We ran r2SCAN on a Si atom occupying a P lattice site in monoclinic H2MnPCO6 (space group #12) (substitution level 1/4) and found that its lattice parameter a is 6.018 Å, its b is 14.76 Å, its c-axis lattice parameter is 5.522 Å, its ⟨d⟩ from the doped site to its 4 NNs is 1.629 Å and its ΔV/V (per-atom volumes) is -1.082 %.